1. Ge1 In1 S3 (space group R-3): r2SCAN+rVV10 magnetic moment 0.00 μB per atom
2. Cu4 Dy1 Zn2 (space group I4/mmm): r²SCAN (remark: 4f moments left out) magnetic moment 0.00 μB per atom
3. Mg4 P6 Pd5 Pt1 (space group Immm): r²SCAN magnetic moment 0.00 μB per atom
4. TaNb3Te8 (space group P-6m2): vdW-DF3-opt2 magnetic moment 0.00 μB per atom
5. Be2TeSe (space group I-42d): r²SCAN magnetic moment 0.00 μB per atom
6. Ta3 Te4 (space group P6<sub>3</sub>/m): r2SCAN+rVV10 magnetic moment 0.00 μB per atom
7. Ca2 Ga1 Zn7 (space group Amm2): r²SCAN magnetic moment 0.00 μB per atom
8. Sc1 Ti3 (space group P6<sub>3</sub>/mmc): r²SCAN (remark: the magnetic order is undecided) magnetic moment 0.01 μB per atom
9. Cu2SiS3 (space group Cmc21): HSE06+D3 magnetic moment 0.00 μB per atom
10. Y5Ag2Bi (space group I4/mcm): r²SCAN magnetic moment 0.00 μB per atom
11. Ir2 Sc3 (space group P-3m1): r²SCAN magnetic moment 0.00 μB per atom
12. Co3 Li4 O16 Sb2 Sn3 (space group Cm): r2SCAN+U+rVV10 magnetic moment 0.00 μB per atom
13. Ba3 O8 Ta2 (space group R-3m): r2SCANh magnetic moment 0.00 μB per atom
14. Ca1 Cd1 Se2 (space group P4/nmm): HSEsol magnetic moment 0.00 μB per atom
15. Cu2 Mn1 S3 (space group Fdd2): r²SCAN magnetic moment 0.50 μB per atom
16. scheelite-type BaMoO4 (space group I41/a): HSE06 magnetic moment 0.00 μB per atom
17. Ag1 S1 (space group C2/m): optB86b-vdW magnetic moment 0.00 μB per atom
18. kagome-staircase cobalt orthovanadate: r²SCAN magnetic moment 0.00 μB per atom
19. Ir1 Ta8 (space group I4/mmm): optB86b-vdW magnetic moment 0.00 μB per atom
20. Cr1 Fe1 O6 Y2 (space group P2<sub>1</sub>/c): r2SCAN+U magnetic moment 0.20 μB per atom
21. NaTl (space group Fd-3m): r²SCAN magnetic moment 0.00 μB per atom
22. Al2BiP (space group I-42d): r2SCAN+rVV10 magnetic moment 0.00 μB per atom
23. K2NiF4-type calcium orthogermanate: r2SCAN0 magnetic moment 0.00 μB per atom
24. Ga1 Ni2 O6 Sb1 (space group R3): r2SCAN+U magnetic moment 0.00 μB per atom